We ran PET-MAD, by classical dynamics on TiNbAl₂ [I4/mmm] (temperature: 1600) and found that its average linear CTE (300–1600 K, MD with a universal MLIP) is 10.6 ×10⁻⁶ K⁻¹.